crystal, symmetry, case, method, cell volume per atom [Å³ per atom]
ScAg2Mg, Fm-3m, -2.4% equibiaxial strain in (110), PBEsol, 17.8